Formula & Symmetry & System & Method & Remark & Result \\
\hline
AlCuTe2 & I-42d & Pd incorporated on the Al sublattice (PdAl), 1-in-8 replacement & MACE-MPA-0+D3(BJ) (machine-learned potential) & - & substitution energy 1.18 eV \\
CrB-type NiB & - & S incorporated on the B sublattice (SB), 1-in-12 replacement & DFT-LDA & doubtful: it includes the strain energy of another functional's geometry & substitution energy 2.72 eV \\
Co7Ti4Ge6 & Im-3m & - & HISS & - & density of states within about 0.4 eV of the Fermi level 0.623 states/eV per atom \\
Zn2AuLaSi & C2 & - & r²SCAN & - & density of states within about 0.4 eV of the Fermi level 0.344 states/eV per atom \\
Zn6NiMn & P4/mmm & Co incorporated on the Ni sublattice (CoNi), 1-in-4 replacement & r²SCAN & - & substitution energy 0.48 eV \\
In2PSb & P3m1 & S incorporated on the P sublattice (SP), 1-in-9 replacement & HSE & - & density of states within about 0.4 eV of the Fermi level 0.105 states/eV per atom \\
CsH2N & - & (110)-cut slab, film thickness ~10 Å, plane indexed on the ordered lattice & GGA-PBEsol & - & ionization energy 2.85 eV \\
MnSn2Te4(100) surface & C2/m & 20.3 Å thick & r²SCAN & doubtful: it includes the strain energy of another functional's geometry & surface energy 0.27 J/m² \\
TiHf2SiC4(11-20) surface & P3m1 & 6.8 Å thick & MACE-MPA-0 (machine-learned potential) & - & surface energy 1.53 J/m² \\
Nb6MnRh & Pm-3 & neutral Rh vacancy, 32-atom cell & OFR2 & - & density of states within about 0.4 eV of the Fermi level 1.052 states/eV per atom \\
Ba2CdAsBi(110) surface & Cmc2_1 & 18.3 Å thick & GGA-PBEsol & - & ionization energy 2.66 eV \\
PdHfSi(010) surface & P2_1/m & 7.8 Å thick & rev-vdW-DF2 & doubtful: it includes the strain energy of another functional's geometry & surface energy 2.51 J/m² \\